Calculated properties

When the (010) surface of TiVO4 (titanium vanadium oxide) (No. 12) (outermost layer TiVO4, subsurface TiVO4, from the bulk band edges) is calculated with r²SCAN+U, the ionization energy is 5.84 eV. As measured, the (100) surface of MgO (Fm-3m) has an ionisation energy of 6.7 eV (rock-salt, (100) face). We ran HSE06 on the (100) surface of MgO (Fm-3m) (ending in MgO over MgO, from the bulk band edges) and found that its ionization energy is 6.10 eV. We ran HSE06 on the (0001) surface of ScSiSe3 (R-3) (ending in 3 Se over Si, from the bulk band edges) and found that its ionization energy is 6.66 eV. When the (10-4) surface of CaFeF5 (calcium iron fluoride) (No. 14) (outermost layer half a plane of F, subsurface half a plane of CaFeF, half a plane of F and 2 F, from the bulk band edges) is calculated with HSE06, the ionization energy is 9.06 eV. When the (100) surface of Fe2 O5 Te1 (No. 14) (outermost layer O, subsurface Te, from the bulk band edges) is calculated with HSE06, the ionization energy is 6.86 eV. We ran HSE06 on the (110) surface of Ba2NbWO6 (barium niobium tungsten oxide) (No. 225) (outermost layer half a plane of O, subsurface Ba2NbWO2, from the bulk band edges) and found that its ionization energy is 3.77 eV. When the (10-10) surface of Ag3BiTe3 (R-3) (ending in Ag3BiTe3 over Ag3BiTe3, from the bulk band edges) is calculated with HSE06, the ionization energy is 5.31 eV. We ran r²SCAN on the (110) surface of Cl3 Gd2 N1 (No. 60) (outermost layer half a plane of Cl, subsurface Cl, pattern: 1 of 2 that end so, from the bulk band edges) and found that its ionization energy is 6.44 eV. We ran r²SCAN on the (110) surface of Zn3N2 (zinc nitride) (No. 206) (outermost layer Zn2N, subsurface Zn2N2, from the bulk band edges) and found that its ionization energy is 4.16 eV. When the (010) surface of Hg2ZnTe3 (mercury zinc telluride) (No. 9) (outermost layer HgZnTe, subsurface Te, from the bulk band edges) is calculated with HSE06, the ionization energy is 5.37 eV. When the (001) surface of SrCu4S3 (strontium copper sulfide) (No. 63) (outermost layer Cu, subsurface S, from the bulk band edges) is calculated with HSE06, the ionization energy is 5.77 eV. We ran HSE06 on the (01-12) surface of β-SrCN2 (outermost layer N, subsurface SrC, from the bulk band edges) and found that its ionization energy is 5.18 eV. We ran HSE06 on the (110) surface of wurtz-stannite Cu2MgSiSe4 (outermost layer MgSe, subsurface CuSe, from the bulk band edges) and found that its ionization energy is 5.59 eV. When the (30-1) surface of Cu2MgSiSe2S2 (C2) (ending in CuSeS over MgSi, from the bulk band edges) is calculated with r²SCAN, the ionization energy is 5.46 eV. We ran r²SCAN on the (110) surface of NdP5 (P21/m) (ending in P over P and P, from the bulk band edges) (remark: 4f levels left out) and found that its ionization energy is 5.17 eV. When the (010) surface of V9S8 (vanadium sulfide) (No. 1) (outermost layer 2 S, subsurface V, from the bulk band edges) is calculated with r²SCAN, the ionization energy is 5.08 eV. We ran HSE06 on the (100) surface of Ag1 Ga1 Ge1 O4 (No. 82) (outermost layer O, subsurface O and AgGaGe, from the bulk band edges) and found that its ionization energy is 8.66 eV. When the (0001) surface of Th3N4 (thorium nitride) (No. 166) (outermost layer N, subsurface Th, from the bulk band edges) is calculated with r²SCAN, the ionization energy is 4.42 eV. When the (101) surface of Cu1 F1 S1 Sr1 (No. 129) (outermost layer S, subsurface CuF, from the bulk band edges) is calculated with HSE06, the ionization energy is 4.94 eV. When the (001) surface of Cs3 P2 S8 Sm1 (No. 14) (outermost layer Cs, subsurface S, from the bulk band edges) is calculated with HSE06 (remark: 4f levels left out), the ionization energy is 4.63 eV. We ran HSE06 on the (110) surface of K2PtBr4 (potassium platinum bromide) (No. 123) (outermost layer half a plane of K, subsurface Br, from the bulk band edges) and found that its ionization energy is 5.28 eV. When the (100) surface of krauskopfite (BaSi2O4(OH)2·2H2O) (outermost layer H, subsurface half a plane of O2H2 and OH, from the bulk band edges) is calculated with r²SCAN, the ionization energy is 6.90 eV. We ran r²SCAN on the (111) surface of YCu2O4 (yttrium copper oxide) (No. 15) (outermost layer O, subsurface Cu, from the bulk band edges) and found that its ionization energy is 5.69 eV. When the (20-1) surface of Ga2Se5 (C2/m) (ending in Se over Se and Ga, from the bulk band edges) is calculated with r²SCAN+rVV10, the ionization energy is 5.50 eV.